Simulation summary

Ca4Ta4SO13 (Pmm2, No. 25) (mid pair) was studied in DFT-PBEsol, where its interaction energy of the pair (negative for attraction) equals -2.051 eV.
Pt7SbS8 (P1, No. 1) (two solute atoms far from each other) was studied in r²SCAN+rVV10, where its interaction energy of the pair (negative for attraction) equals 0.551 eV.